Computed values

adsorbed F atom on CoAl(110) with mixed Al–Co termination by r2SCAN+rVV10//rev-vdW-DF2 (remark: the same calculation in rev-vdW-DF2 missed its lab check on binding energies; the slab's lower magnetic state isn't used) -> ΔG_ads (harmonic approximation, 200 °C, 10 Pa) -3.68 eV, ΔG_ads (harmonic approximation, 300 °C, 10 Pa) -3.47 eV, ΔG_ads (harmonic approximation, 400 °C, 10 Pa) -3.27 eV
gaseous CoH(OSi(OSiH3)3)Cp(CO) by ωB97X-D3(BJ) -> μ 5.77 D
sp²-bonded amorphous phase of BN, reaction B-N + HF → B-F + H-N of one molecule with one B-N bond, at one 1.51 Å bond picked for a low product, with the attacked B bonded to 3 N, and the leaving N to 3 B at angles of 105° and 135° to the bond, before the molecule comes by r2SCAN+rVV10 (remark: the glass is a bond-switching model) -> net charge on the attacked B by Bader partitioning 2.28 e, AIM charge on the departing nitrogen atom -2.23 e
reaction Ru(dmbd)(CO)3* + O* → Ru(dmbd)(CO)2* + CO2* on Ru(0001) precovered with 5.0 O per nm², 1.59 nm² cell, dmbd: 2,3-dimethylbutadiene by rev-vdW-DF2 (remark: this method missed its lab check on clean surfaces' barriers; only an estimate, as no saddle converged) -> Ea relative to separately adsorbed reactants 1.92 eV
isolated neutral Nb–Sb diatomic system, lowest electronic state found, classical scattering by the repulsive part of the potential, by centre-of-mass energy by scalar-relativistic LDA (remark: not checked against measurements) -> momentum-transport cross section for collisions at 100 eV 5.38 Å², momentum-transport cross section for collisions at 300 eV 3.38 Å², momentum-transport cross section for collisions at 1000 eV 1.87 Å², momentum-transport cross section for collisions at 3000 eV 1.01 Å²
H elimination from the CH3CH(CH2)CH3 ligand of Ta(CH3CH(CH2)CH3)F4* to give Ta(CH3C(CH2)CH3)F4* and H* on Al-terminated Al3Ta(110) by optB88-vdW//rev-vdW-DF2 (remark: this method puts whole depositions too far uphill) -> reaction energy at infinite separation of the adsorbed species 0.50 eV
the aqueous equilibrium [Fe(H2O)6]³⁺ + C2F3O2⁻ ⇌ [Fe(C2F3O2)(H2O)5]²⁺ + H2O, ligand, in any protonation state: trifluoroacetate by r2SCAN-D4/SMD//B3LYP-D4 with 12 explicit outer waters (remark: the same calculation in ωB97M-V/SMD missed its lab check; the method's mean absolute error on like measurements is 1.9 log units) -> base-10 logarithm of the binding constant K at 25 °C 0.9
orthorhombic Rh2Si (#62), O in an interstitial position by r²SCAN -> defect relaxation volume (192-site supercell) 11.2 Å3, minimum interatomic distance between the defect atom and Si 1.67 Å, net atomic charge of the O defect atom from Bader analysis -1.30 e